[r²SCAN] interstitial hydrogen in an m-HfO₂(010) stack contacted on both sides by W(110) electrodes, depth in electrode 3.8 Å (from interface 1), sheet density 9.4×10¹³ cm⁻² (remark: one site in one model; not checked against measurements): formation energy at the electrode's Fermi level (against H2 molecules) = 0.79 eV
[r²SCAN] substitutional fluorine impurity (F_O) in an amorphous oxide of In and Zn in the atomic ratio 1:5, at an O site with original bond lengths of 2.02, 2.04 and 2.05 Å (Zn–O) and 2.30 Å (In–O) (remark: a learned potential made the glass; not checked against measurements; one site in one model; the ion has left its site, so it's more like an interstitial near a neutral vacancy; in a larger cell the conduction band may take its electrons): transition level below conduction band (+1/-1) = -0.95 eV
[HSE06-D3(BJ)//r²SCAN+rVV10] Si₀.₅Ge₀.₅(100)-2×1 surface with one hydrogen atom bonded to each end of every dimer, reaction Si-H* + Hf(NMe2)4 → Si-NMe2* + HfH(NMe2)3 (Hf(NMe2)4 = tetrakis(dimethylamido)hafnium), supercell area of 1.22 nm² (remark: not checked against measurements; one random arrangement of the alloy): reaction energy (from the separated reactants to the separated products) = 0.32 eV
[r²SCAN+rVV10 on rev-vdW-DF2 geometries] pristine m-ZrO₂(-111), ordered monolayer of the amine C18H39N (R-NH2 → RNH2*, R = octadecyl), surface density 4.51 molecules per nm², 2 in each cell (remark: this kind of calculation missed its lab check; such changes were mostly too negative): change in work function on coating (the step in the vacuum level, with no band bending) = -2.45 eV
[r²SCAN on HSE06 geometries] IGZO [P2/m], osmium at the gallium position, Ga and Zn ordered in rows, charge +3, spin 1, about Cs symmetry, nucleus: O with 1 Os at 1.76 Å and 2 Zn at 2.15 Å, 1.76 Å from the atom with the most spin (remark: in a test radical the isotropic part was over 25% off the all-electron value): isotropic ¹⁷O hyperfine coupling a = -10.7 MHz, axial ¹⁷O hyperfine coupling b (A∥ = a + 2b) = -14.3 MHz
[optB88-vdW on rev-vdW-DF2 geometries] bare Co(0001), ordered monolayer of the carboxylic acid C3H6O2 (R-COOH → RCOO* + ½ H2, R = ethyl), 4.76 molecules per nm², 1 per cell (remark: not checked against measurements; noisy by about 0.05 eV): work function of the uncoated surface = 5.24 eV
[r²SCAN ΔSCF on r²SCAN+rVV10 geometries] adsorbate-free Cu (111) facet, N atom (bonded to H, N and C) of intact adsorbed benzotriazole, adsorption density 1.14 nm⁻² (remark: not checked against measurements): core-level N 1s binding-energy shift (relative to N bonded to H, C and N in gaseous benzotriazole, after adding the adsorbate-free surface's work function) = -1.03 eV, initial-state part of the N 1s shift (relative to N bonded to H, C and N in gaseous benzotriazole, after adding the adsorbate-free surface's work function) = 1.92 eV, final-state (screening) part of the N 1s shift (relative to N bonded to H, C and N in gaseous benzotriazole, after adding the adsorbate-free surface's work function) = -2.95 eV
[HSE06] ordinary Zn–O bond in the vicinity of the interface of amorphous SiO₂ on amorphous InGaZnO₄, 0.6 Å into the amorphous SiO2 from interface 1, total charge 0, reaction: among the atoms of Zn-O + NH3, a step that breaks In-O, In-O, Zn-O, Zn-O, Zn-O, Si-N and N-H and forms In-O, Zn-N, Zn-O, Zn-N and O-H (remark: one path at one site in one model; a more direct path may be much lower; may include a change elsewhere in the stack; not checked against measurements): energy of the transition state relative to the neutral site alone and NH3 in the gas = 3.73 eV